Q: What does r2SCAN+rVV10 give for C24H40O2 (space group P-1)?
A: The conduction-band effective mass is 9.40 m0.